Computed values

1. Ru2CeBa3O9 [P63/mmc]: DFT-r2SCAN mean spins with what they induce (Ru) 1.36 μB
2. LuCu6O8 [Fm-3m]: DFT-r2SCAN mean spins with what they induce (Cu) 0.59 μB
3. MnTlRbBr4 [P21/m]: r²SCAN+U+rVV10 mean spins with what they induce (Mn) 5 μB
4. RuCa2O4 [Cmce]: DFT-r2SCAN mean spins with what they induce (Ru) 1.99 μB
5. GaSrF6 [Fm-3m]: DFT-r2SCAN mean spins with what they induce (F) 0.17 μB
6. GdTl2P2S7 [C2/m]: r²SCAN+rVV10 mean spins with what they induce (Gd) 7 μB
7. MgHgNiF6 [P-31c]: r²SCAN+U mean spins with what they induce (Ni) 2 μB
8. CrYF6 [Fm-3m]: r²SCAN+U mean spins with what they induce (Cr) 3 μB
9. Nb2CoO6 [Pbcn]: r²SCAN+U mean spins with what they induce (Co) 3 μB
10. CoCrO4·H2O [C2/c]: r²SCAN+U mean spins with what they induce (Co) 3 μB
11. VC2O6 [C2/c]: r²SCAN+U mean spins with what they induce (V) 1 μB
12. Na3Sr2WO6 [C2/m]: r²SCAN+U mean spins with what they induce (W) 1 μB
13. ZrPaCrO6 [P-31c]: r²SCAN+U mean spins with what they induce (Cr) 3 μB
14. HfCr2Al4 [I4/mmm]: DFT-r2SCAN mean spins with what they induce (Cr) 2.67 μB
15. Cr2CoGeO6 [R3]: DFT-r2SCAN mean spins with what they induce (Co) 2.92 μB
16. Al3TiSc2 [Imma]: DFT-r2SCAN mean spins with what they induce (Ti) 1.15 μB
17. CoRbCsBr4 [P21/m]: r²SCAN+U+rVV10 mean spins with what they induce (Co) 3 μB
18. Al4Gd2Sr6O15 [C2]: DFT-r2SCAN mean spins with what they induce (Gd) 7 μB
19. Zn2CrTa2O8 [P-1]: DFT-r2SCAN mean spins with what they induce (Cr) 3.96 μB
20. ZrMnF6 [C2/m]: r²SCAN+U+rVV10 mean spins with what they induce (Mn) 5 μB
21. Tl3Ni2F7 [Cmmm]: r²SCAN+U+rVV10 mean spins with what they induce (Ni) 2 μB
22. CdMnIn4S8 [P-4]: r²SCAN+rVV10 mean spins with what they induce (Mn) 5 μB
23. NbMnFeSn [F-43m]: DFT-r2SCAN (remark: With all its spins parallel, the crystal lies 14 meV per spin above this order in r2SCAN, which is far less than in the model. So its spins don't follow the model, and none of these values can be relied on) mean spins with what they induce (Mn) 2.16 μB, mean spins with what they induce (Fe) 1.85 μB
24. Cr2Sr5N6 [C2/c]: DFT-r2SCAN mean spins with what they induce (Cr) 1.13 μB
25. orthorhombic InGdO3: DFT-r2SCAN mean spins with what they induce (Gd) 7 μB
26. W2FeTlO8 [P-3m1]: r²SCAN+U mean spins with what they induce (Fe) 5 μB
27. ReLiF6 [R-3]: DFT-r2SCAN mean spins with what they induce (Re) 2 μB
28. VF3 [I41/a]: r²SCAN+U mean spins with what they induce (V) 2 μB
29. VB2F8 [C2/c]: r²SCAN+U mean spins with what they induce (V) 3 μB
30. WCrP2 [Imm2]: DFT-r2SCAN mean spins with what they induce (Cr) 1.9 μB
31. CrK2S3 [C2/c]: r²SCAN+rVV10 mean spins with what they induce (Cr) 2 μB
32. LiFe2I2Br6 [P-1]: r²SCAN+U+rVV10 mean spins with what they induce (Fe) 4.5 μB